[optB88-vdW//rev-vdW-DF2] conversion of adsorbed NH2 and adsorbed oxygen into adsorbed NH and adsorbed OH on Hf/N-terminated HfN(100) (remark: not checked against measurements): reaction energy relative to isolated adsorbed species, without coadsorbate interactions = 0.45 eV
[rev-vdW-DF2] the reaction H2* → 2 H* on Ir(111) precovered with 7.8 CO per nm², 1.03 nm² cell (remark: DFT didn't follow the whole path): length of the breaking H-H bond at the TS = 0.77 angstrom, ν‡ (magnitude of the imaginary frequency, fixed slab) = 379 cm-1, net Bader charge of the adsorbate at the transition state = 0.03 e, ZPE difference between transition state and initial state = 0.02 eV
[HISS] zircon-type HfSiO4, nitrogen substituting for oxygen (N_O), total spin moment of 2 μB in the +3 charge state and 1 μB in the +2 charge state, with a metastable structure in the +2 charge state (remark: one charge is never the lowest (negative U); the same atoms are lower as another defect; the spin is unsure; such barriers missed their lab check, and real ones can be far lower): E_b (Marcus), electron capture, q = +3 = 2.03 eV, classical activation energy for hole capture at charge +2, from the CC diagram = 0.03 eV, non-radiative hole-capture barrier by Marcus theory, starting from charge state +2 = 0.01 eV
[harmonic transition-state theory on rev-vdW-DF2] reaction Ni(CH2CHCH2)(Cp)* → Ni(CH2CHCH2)* + (Cp)* on Ni-terminated δ-Ni2Si(100) (axes b < a < c) precovered with 2.9 N(CH3)2 per nm², 1.05 nm² of surface per periodic cell (remark: this method missed its lab check on clean surfaces' barriers; the layer rearranges into a higher form than its reference, and a lower one may exist; an adsorbate's ring lies on the surface, and has nearly left its metal; the barrier may be too high, as the path starts above the reactants' lowest state; may be too fast, as any rise to the separated fragments isn't counted): log₁₀ of the forward rate constant k_f (s⁻¹) at 200 °C = 2.2, log₁₀ of the forward rate constant k_f (s⁻¹) at 300 °C = 4.1, log₁₀ of the forward rate constant k_f (s⁻¹) at 400 °C = 5.5
[r2SCAN+rVV10] otherwise Cl-covered Si(001)-2×1, reaction GeH3SiH3(g) → GeH2SiH3* + H* (dissociative adsorption) at the two atoms of one dimer (bare Si and bare Si), 2.36 nm² cell (remark: this method missed its lab check on barriers): activation energy E_a measured from the adsorbed state = 0.33 eV, transition-state energy relative to the separated reactants = -0.46 eV, barrier ΔE‡ to the back reaction = 2.17 eV
[r2SCAN ΔSCF on r2SCAN+rVV10 geometries] bare Ru(0001) surface, N atom (bonded to 2 C and Ta, and to Ru of the surface; one of 3 alike) of intact adsorbed Ta(NMe2)5, θ = 0.99 nm⁻² (remark: not checked against measurements; at best metastable, as a reacted form is lower): core-level N 1s binding-energy shift (relative to N bonded to 2 C and Ta in gaseous Ta(NMe2)5, a mean over 5 such atoms, after adding the adsorbate-free surface's work function) = 0.52 eV, initial-state part of the N 1s shift (relative to N bonded to 2 C and Ta in gaseous Ta(NMe2)5, a mean over 5 such atoms, after adding the adsorbate-free surface's work function) = 2.72 eV, final-state (screening) part of the N 1s shift (relative to N bonded to 2 C and Ta in gaseous Ta(NMe2)5, a mean over 5 such atoms, after adding the adsorbate-free surface's work function) = -2.20 eV
[HISS] NH2-treated Si dangling bond (N3 back-bonded) near the Si3N4/GaN interface on the polar faces, amorphous Si3N4 on GaN(000-1) (N face), interface no. 2, 5.1 Å from the interface into the Si3N4 (remark: one site in one model; shallow levels aren't counted; a lower structure may be missing): q (E_VBM ≤ E_F ≤ E_CBM, GaN) = 0.00 e
[HISS] substitutional carbon (C_O) with additional hydrogen near the a-Al2O3/a-InGaZn4O7 heterointerface, at a depth of 0.3 Å in amorphous Al2O3 from interface 1 (remark: one site in one model; one charge is only metastable; includes a wider rearrangement of the stack; the same calculation in HSE06 missed its lab check): (+3/+2) charge transition level above the VBM of amorphous InGaZn4O7 = 3.88 eV
[r2SCAN + harmonic transition-state theory] PtAl2 (Fm-3m), phosphorus diffusing interstitially, resting configuration: P substitutes for Pt and expels it, in P2 gas at 1 bar, ideal dilute solution without compound formation (remark: not checked against measurements; the lowest interstitial has a host atom off its site, which may take a high barrier to reach; in the undisturbed crystal it would dissolve less, bind to vacancies much more strongly and perhaps move faster; reaching this path from the most stable site may cost more; beyond the dilute limit, so only a formal value): log₁₀ of the permeability Φ (atoms m⁻¹ s⁻¹) at 100 °C = -0.2, log₁₀ of the permeability Φ (atoms m⁻¹ s⁻¹) at 400 °C = 8.0, log₁₀ of the permeability Φ (atoms m⁻¹ s⁻¹) at 800 °C = 11.9
[HSE06 on r2SCAN geometries] amorphous In-Ga-Zn-O (In:Ga:Zn = 2:3:1), O atom (of a hydroxyl; neighbours Ga at 2.10 Å (which has 6 O), In at 2.29 Å (6 O), Zn at 2.32 Å (5 O); H at 0.989 Å; 0.99 Å from the defect) at interstitial H (charge +1; as a hydroxyl; nearest metals Ga at 2.5 Å, Zn at 2.6 Å, Zn at 2.8 Å, In at 2.9 Å and In at 2.9 Å) (remark: such values missed their lab check; a learned potential made the glass): ¹⁷O quadrupole coupling C_Q (eQV_zz/h) = -5.03 MHz, electric-field-gradient (EFG) asymmetry η = 0.34
[r2SCAN+rVV10] P4mm PbTiO3(001) slab between two RuO2-terminated SrRuO3(001) electrodes held at the same potential, 17 cation planes thick, ending in PbO, cubic perovskite SrRuO3 strained to fit the film, abrupt single-domain model, with La in place of all the outermost cations at its top interface, polarized away from the top interface, reached by spontaneous reversal from the opposite polarity, planes counted from the interface that the polarization points away from (remark: not checked against measurements): local density of states at the Fermi energy in cation plane 1 = 0.10 per eV per cation, local density of states at the Fermi energy in cation plane 2 = 0.0091 per eV per cation, local density of states at the Fermi energy in cation plane 3 = 0.00072 per eV per cation, local density of states at the Fermi energy in cation plane 4 = 0.00015 per eV per cation, local density of states at the Fermi energy in cation plane 5 = 1.4e-05 per eV per cation, local density of states at the Fermi energy in cation plane 6 = 6.2e-06 per eV per cation
[r2SCAN + T-matrix and Boltzmann transport] 2H-AlN, arsenic substituting for aluminum (As_Al), charge state -1, 1 unpaired electron, free-carrier scattering neglected, defect concentration 1 × 10²⁰ cm⁻³ (remark: this method missed its lab check on dopants that give free carriers; leaves out scattering by the defect's spin or reorientation): average defect scattering rate of 2 THz phonons from mass contrast alone = 0.43 ns⁻¹, average defect scattering rate of 3 THz phonons from mass contrast alone = 2.9 ns⁻¹, average defect scattering rate of 4 THz phonons from mass contrast alone = 15 ns⁻¹, average defect scattering rate of 6 THz phonons from mass contrast alone = 180 ns⁻¹, average defect scattering rate of 8 THz phonons from mass contrast alone = 60 ns⁻¹, average defect scattering rate of 12 THz phonons from mass contrast alone = 56 ns⁻¹